compound	space group	system	functional	calculated minimum direct band gap [eV]
MgPb6S7	C2/m	(100)-oriented surface, 12.9 Å film	HSEsol	1.962
NaPSe3	C2/m	(010) surface, 7.7 Å film	HSE06	2.233
AsBeLi	P63mc	-	HISS	2.756
AsMgPSi	Cc	(010)-oriented surface, 16.5 Å film	HSE06	1.679
BaBiHMg	P3m1	(11-20)-oriented surface, 9.6 Å film	HISS	2.203
Mg8SiSn3	Pm-3m	(111)-oriented surface, 11.5 Å film	HSE06	0.644
Se3Sn2Sr	-	(010) slab, about 11 Å thick (on the ordered crystal's own axes), with Te for the outermost Se	mTASK	1.601
Ti3Pt2NiGe3	Imm2	-	HSE06	1.285
RbKNaSb	P-3m1	(10-10) surface, 4.9 Å film	MS1	0.588
AgCl6CsSn	P312	(11-20)-oriented surface, 10.2 Å film	r²SCAN	1.828
BaCaS2	P63/mmc	(11-20)-oriented surface, 10.4 Å film	HSE06	2.934
HfSe3	P21/m	2D sheet, 2 layers	mBEEF	1.039